Computed values

| compound | symmetry | system | functional | result |
|---|---|---|---|---|
| Hf3Te2Se | C2/m | - | BEEF-vdW | volume 25.0 Å³/atom |
| rock-salt CdS | Fm-3m | +3.6% biaxial strain in the (111) plane, other dimensions held | r²SCAN | energy relative to the unstrained cell 26.91 meV/atom; mean in-plane stress, positive in tension 5.809 GPa |